crystal, system, method, remark, distance from the attacked Si to the leaving O [Å], distance from the attacked Si to the molecule's O [Å], distance from the molecule's O to the transferred H [Å], distance from the leaving O to the transferred H [Å]
SiO2 glass of ordinary density modelled by the bond-switching method, "reaction Si-O + H2O → Si-OH + H-O of one molecule with one Si-O bond, TS structure for a 1.61 Å scissile bond chosen as representative, where the attacked silicon has 4 O ligands and the leaving oxygen binds 2 Si at 166° to the bond", r²SCAN+rVV10, the glass is a bond-switching model; the highest of 2 saddles; the attacked bond doesn't fully break; a higher saddle may lie on the way, 2.18, 1.70, 1.66, 0.99